First-principles data

1. aqueous half-reaction [TiO2Cl(OH)]²⁻ + H2O + H⁺ + e⁻ ⇌ [TiCl(OH)4]²⁻: r2SCAN-D4/SMD//B3LYP-D4 with no outer waters (remark: the same calculation in ωB97M-V/SMD missed its lab check; the method's mean absolute error on like measurements is 0.26 V) standard reduction potential vs. SHE -0.69 V
2. reduction of [WO2F4]²⁻ by e⁻ and H⁺ to [WOF4(OH)]²⁻ in water: PBE0-D3(BJ)/SMD//B3LYP-D4 with 12 explicit outer waters (remark: the method's mean absolute error on like measurements is 0.19 V) standard reduction potential vs. SHE -0.39 V
3. redox pair [WO2F(OH)2(H2O)]⁻ (oxidized form) / [WOF(OH)4]²⁻ (reduced form) in aqueous solution: LC-ωPBE-D3(BJ)/SMD//B3LYP-D4 with no outer waters and a literature proton hydration energy (remark: the same calculation in ωB97M-V/SMD missed its lab check; the method's mean absolute error on like measurements is 0.44 V) standard reduction potential vs. SHE -1.23 V
4. the aqueous half-reaction [VO3F]²⁻ + H2O + H⁺ + e⁻ ⇌ [VOF(OH)3]²⁻: PBE0-D3(BJ)/SMD//B3LYP-D4 with no outer waters (remark: the same calculation in ωB97M-V/SMD missed its lab check; the method's mean absolute error on like measurements is 0.38 V) standard reduction potential vs. SHE 0.29 V
5. aqueous half-reaction [Ce(C2O4)(H2O)6]²⁺ + H2O + e⁻ ⇌ [Ce(C2O4)(H2O)7]⁺, ligand, in any protonation state: oxalate: PBE0-D3(BJ)/SMD//B3LYP-D4 with no outer waters and a literature proton hydration energy (remark: the same calculation in ωB97M-V/SMD missed its lab check; the method's mean absolute error on like measurements is 0.38 V) standard reduction potential vs. SHE 1.90 V
6. the aqueous half-reaction [Ru(HO2)3(H2O)3]⁺ + e⁻ ⇌ [Ru(HO2)3(H2O)3], ligand, in any protonation state: peroxide: PBE0-D3(BJ)/SMD//B3LYP-D4 with no outer waters and a literature proton hydration energy (remark: the same calculation in ωB97M-V/SMD missed its lab check; the method's mean absolute error on like measurements is 0.38 V; a structure keeps a stray imaginary mode) standard reduction potential vs. SHE 0.43 V
7. aqueous half-reaction [Ru(NH3)5(H2O)2]⁴⁺ + e⁻ ⇌ [Ru(NH3)5(H2O)]³⁺ + H2O: LC-ωPBE-D3(BJ)/SMD//B3LYP-D4 with no outer waters and a literature proton hydration energy (remark: the same calculation in ωB97M-V/SMD missed its lab check; the method's mean absolute error on like measurements is 0.44 V) standard reduction potential vs. SHE 2.85 V
8. [TiF5(H2O)]¹⁻/²⁻ couple in aqueous solution: ωB97M-V/SMD//B3LYP-D4 with 12 explicit outer waters (remark: the method's mean absolute error on like measurements is 0.19 V) standard reduction potential vs. SHE -0.41 V
9. the aqueous half-reaction [VOF(OH)(H2O)3]⁺ + e⁻ ⇌ [VOF(OH)(H2O)3]: LC-ωPBE-D3(BJ)/SMD//B3LYP-D4 with no outer waters and a literature proton hydration energy (remark: the same calculation in ωB97M-V/SMD missed its lab check; the method's mean absolute error on like measurements is 0.44 V) standard reduction potential vs. SHE 1.11 V
10. half-reaction [GeF(OH)4]⁻(aq) + 2 H⁺(aq) + 2 e⁻ → [GeF(OH)2]⁻(aq) + 2 H2O: LC-ωPBE-D3(BJ)/SMD//B3LYP-D4 with no outer waters (remark: the same calculation in ωB97M-V/SMD missed its lab check; the method's mean absolute error on like measurements is 0.44 V) standard reduction potential vs. SHE -0.21 V
11. half-cell reaction [Cu(C9H6NO)(H2O)4]⁺(aq) + e⁻ ⇌ [Cu(C9H6NO)(H2O)](aq) + 3 H2O in water, ligand, in any protonation state: 8-hydroxyquinolinate: PBE0-D3(BJ)/SMD//B3LYP-D4 with no outer waters and a literature proton hydration energy (remark: the same calculation in ωB97M-V/SMD missed its lab check; the method's mean absolute error on like measurements is 0.38 V) standard reduction potential vs. SHE 0.07 V
12. aqueous half-reaction [TeOF3(OH)2]⁻ + 2 H⁺ + 2 e⁻ ⇌ [TeF3(OH)2]⁻ + H2O: ωB97M-V/SMD//B3LYP-D4 with 12 explicit outer waters (remark: the method's mean absolute error on like measurements is 0.19 V) standard reduction potential vs. SHE 1.15 V
13. the aqueous half-reaction [As(C2O4)(OH)4]⁻ + 2 H⁺ + 2 e⁻ ⇌ [As(C2O4)(OH)2]⁻ + 2 H2O, ligand, in any protonation state: oxalate: ωB97M-V/SMD//B3LYP-D4 with no outer waters (remark: this method missed its lab check; the method's mean absolute error on like measurements is 0.49 V) standard reduction potential vs. SHE 0.54 V
14. the aqueous half-reaction [TiF(OH)4]⁻ + e⁻ ⇌ [TiF(OH)4]²⁻: r2SCAN-D4/SMD//B3LYP-D4 with no outer waters and a literature proton hydration energy (remark: the same calculation in ωB97M-V/SMD missed its lab check; the method's mean absolute error on like measurements is 0.26 V) standard reduction potential vs. SHE -2.15 V
15. the aqueous half-reaction [WOF3(OH)(H2O)]⁻ + e⁻ ⇌ [WF3(OH)3]²⁻: r2SCAN-D4/SMD//B3LYP-D4 with no outer waters and a literature proton hydration energy (remark: the same calculation in ωB97M-V/SMD missed its lab check; the method's mean absolute error on like measurements is 0.26 V) standard reduction potential vs. SHE -1.80 V
16. aqueous half-reaction [VOF3(OH)(H2O)]⁻ + e⁻ ⇌ [VOF3(OH)]²⁻ + H2O: ωB97M-V/SMD//B3LYP-D4 with no outer waters and a literature proton hydration energy (remark: this method missed its lab check; the method's mean absolute error on like measurements is 0.49 V) standard reduction potential vs. SHE 0.69 V
17. the aqueous half-reaction [WO2Cl2(OH)2]²⁻ + H⁺ + e⁻ ⇌ [WOCl2(OH)3]²⁻: PBE0-D3(BJ)/SMD//B3LYP-D4 with no outer waters (remark: the same calculation in ωB97M-V/SMD missed its lab check; the method's mean absolute error on like measurements is 0.38 V) standard reduction potential vs. SHE -0.55 V